Calculated properties

θ-Al2O3 [C2/m], Mg on Al's site, in its lowest form at each charge by HSEsol (remark: not checked against measurements) -> relaxation volume in charge state 0 5.7 Å3
β-Si3N4 [P63/m], interstitial H next to interstitial H, in its lowest form at each charge by DFT-HSE06 (remark: the pair may not be bound; not checked against measurements) -> V_rel (q = -2, E_F = VBM) 8.0 Å3, relaxation volume for q = -2, E_F at the CBM 3.6 Å3, linear strain dependence of the formation energy under in-plane biaxial tension on (001), defect charge -2, Fermi level pinned at the valence band edge -292 meV/%, rate of change of the formation energy with uniaxial-stress tensile strain along [100], q = -2, Fermi energy at the valence band edge, lowest value over orientations -105 meV/%, max ∂E_form/∂ε for [100] uniaxial stress, tension positive, maximum taken over orientations, charge state q = -2, ε_F = VBM -47 meV/%
silicon, substitutional Re, in its lowest form at each charge by DFT-HSE06 -> V_rel (q = -1, E_F = VBM) 0.7 Å3, relaxation volume for q = -1, E_F at the CBM 3.5 Å3, linear strain dependence of the formation energy under in-plane biaxial tension on (001), defect charge -1, Fermi level pinned at the valence band edge -5 meV/%, strain derivative of the defect formation energy under uniaxial tension along [110], charge state -1, Fermi level at the VBM -2 meV/%
IGZO [No. 10], In vacancy adjacent to Al on the Zn site, with its cations ordered, in its lowest form at each charge by DD-r2SCAN (remark: not checked against measurements) -> V_rel (q = -2, E_F = VBM) -4.1 Å3, relaxation volume for q = -2, E_F at the CBM -11.5 Å3, linear strain dependence of the formation energy under in-plane biaxial tension on (001), defect charge -2, Fermi level pinned at the valence band edge 68 meV/%, strain derivative of the defect formation energy under uniaxial tension along [100], charge state -2, Fermi level at the VBM 44 meV/%
hafnia [No. 29], H interstitial defect adjacent to C on the O site, in its lowest form at each charge by DFT-HSE06 (remark: not checked against measurements) -> V_rel (q = -1, E_F = VBM) 7.2 Å3, relaxation volume for q = -1, E_F at the CBM 5.8 Å3, linear strain dependence of the formation energy under in-plane biaxial tension on (001), defect charge -1, Fermi level pinned at the valence band edge -105 meV/%, strain derivative of the defect formation energy under uniaxial tension along [100], charge state -1, Fermi level at the VBM -25 meV/%
CaF2-type cobalt disilicide, Zr on the Co site by RPBE (remark: not checked against measurements) -> defect relaxation volume 17.6 Å3, (dE_f/dε_∥)_min over orientations, (001) biaxial strain, tension positive -423 meV/%, upper bound over defect orientations of the formation energy change per unit tensile biaxial strain in the (001) plane 0 meV/%, strain sensitivity of the defect formation energy under [100] uniaxial tensile stress, signed minimum over orientations -130 meV/%, highest slope of formation energy vs. tensile strain among defect orientations, uniaxial stress along [100] 130 meV/%
gallium nitride, Co interstitial defect, in its lowest form at each charge by DFT-r2SCAN (remark: not checked against measurements) -> V_rel (q = +2, E_F = VBM) 12.0 Å3, relaxation volume for q = +2, E_F at the CBM 23.4 Å3, linear strain dependence of the formation energy under in-plane biaxial tension on (001), defect charge +2, Fermi level pinned at the valence band edge -303 meV/%, strain derivative of the defect formation energy under uniaxial tension along [100], charge state +2, Fermi level at the VBM -102 meV/%
m-zirconium dioxide, native O interstitial adjacent to Cl on the O site, in its lowest form at each charge by DFT-HSE06 (remark: not checked against measurements) -> V_rel (q = -2, E_F = VBM) 8.9 Å3, relaxation volume for q = -2, E_F at the CBM 10.1 Å3
B20 cobalt monosilicide, In on the Co site by RPBE (remark: not checked against measurements) -> defect relaxation volume 15.0 Å3, rate of change of formation energy with (001) in-plane biaxial tensile strain -235 meV/%, strain derivative of the defect formation energy under uniaxial tension along [100] -84 meV/%
gallium arsenide, La interstitial defect, in the lowest form on its migration path by DFT-r2SCAN (remark: this method missed its lab check) -> V_rel (q = +3, E_F = VBM) 49.1 Å3, relaxation volume for q = +3, E_F at the CBM 102.3 Å3
gallium phosphide, P vacancy adjacent to N on the P site, in its lowest form at each charge by DFT-r2SCAN (remark: not checked against measurements) -> V_rel (q = +1, E_F = VBM) -27.1 Å3, relaxation volume for q = +1, E_F at the CBM -30.2 Å3, minimum dE_f/dε over defect orientations for biaxial tensile strain in the (001) plane, q = +1, E_F at the VBM 112 meV/%, (dE_f/dε_∥)_max over orientations, (001) biaxial strain, tension positive, q = +1, E_F = E_VBM 224 meV/%, rate of change of the formation energy with uniaxial-stress tensile strain along [110], q = +1, Fermi energy at the valence band edge, lowest value over orientations 25 meV/%, max ∂E_form/∂ε for [110] uniaxial stress, tension positive, maximum taken over orientations, charge state q = +1, ε_F = VBM 157 meV/%
TiAlN₂ [No. 141], bound H–vacancy pair, with the vacancy on the N site,, H next to 3 Ti and 3 Al by DFT-r2SCAN (remark: rough, from a coarse k-mesh) -> defect relaxation volume 0.8 Å3
4H-silicon carbide [No. 186], N interstitial defect, in its lowest form at each charge by DD-r2SCAN (remark: not checked against measurements) -> relaxation volume in charge state 0 11.3 Å3, slope of the defect formation energy versus biaxial strain in the (001) plane (tensile positive) for charge state 0 -338 meV/%, strain derivative of the defect formation energy for uniaxial stress along [100] (tensile strain positive), charge state 0, minimum over defect orientations -191 meV/%, highest slope of formation energy vs. tensile strain among defect orientations, uniaxial stress along [100], charge 0 -22 meV/%
monoclinic gallium(III) oxide, W on the Ga site, in its lowest form at each charge by DD-r2SCAN (remark: not checked against measurements) -> V_rel (q = +2, E_F = VBM) 5.0 Å3, relaxation volume for q = +2, E_F at the CBM 19.4 Å3
bixbyite In2O3 [Ia-3], Mo on In's site, in its lowest form at each charge by DD-r2SCAN (remark: not checked against measurements) -> V_rel (q = +3, E_F = VBM) 0.8 Å3, relaxation volume for q = +3, E_F at the CBM 17.9 Å3, minimum dE_f/dε over defect orientations for biaxial tensile strain in the (001) plane, q = +3, E_F at the VBM -26 meV/%, (dE_f/dε_∥)_max over orientations, (001) biaxial strain, tension positive, q = +3, E_F = E_VBM 0 meV/%, rate of change of the formation energy with uniaxial-stress tensile strain along [110], q = +3, Fermi energy at the valence band edge, lowest value over orientations -21 meV/%, max ∂E_form/∂ε for [110] uniaxial stress, tension positive, maximum taken over orientations, charge state q = +3, ε_F = VBM 3 meV/%
CuAu-type InGaAs₂, H interstitial defect adjacent to Si on the Ga site, an ordered alloy, in its lowest form at each charge by DFT-HSE06 (remark: not checked against measurements) -> relaxation volume in charge state 0 -1.0 Å3, slope of the defect formation energy versus biaxial strain in the (001) plane (tensile positive) for charge state 0 1 meV/%, min ∂E_form/∂ε for uniaxial stress along tetragonal [100], tension positive, minimum taken over orientations, charge state q = 0 -3 meV/%, strain coefficient of the formation energy (tension positive) for uniaxial loading along [100] of the tetragonal cell with free lateral relaxation, most positive over orientations, charge 0 4 meV/%